We ran LDA on Cu3AgPb2Te6 (space group P1) (uniaxially strained by -1.5% along [001]) and found that its electronic density of states near the Fermi level (within about 0.4 eV) is 0.520 states/eV per atom. We ran HSE06 on Sr3RuFe2O9 (space group P-3m1) (biaxial ε∥ = +1%, (11-20) plane) and found that its computed bandgap energy is 0.0 eV.